DFT results

Crystal; System; Functional; Remark; Result
gas-phase reaction SiHCl3 → SiCl3 + H; -; a collision-limit estimate on ωB97M-V//PBE0-D3(BJ) with Lindemann falloff; not checked against measurements; log10(k_max / s⁻¹) at 300 °C in 100 Pa N2, with k_max an upper bound on the rate constant -19.6
amorphous InGaZnO4 of low density (5.24 g/cm³); "O atom (bonded to 2 Ga and 1 Zn; 2.78 Å from the defect) at an O vacancy (charge 0; the missing O was bonded to 1 In, 1 Ga and 1 Zn; nearest metals Ga at 1.5 Å, In at 1.9 Å, Zn at 3.0 Å, Zn at 3.4 Å and Zn at 3.7 Å)"; r2SCAN; "such values missed their lab check; a learned potential made the glass"; "electric quadrupole coupling constant C_Q of the O-17 nucleus 5.38 MHz; electric-field-gradient (EFG) asymmetry η 0.81"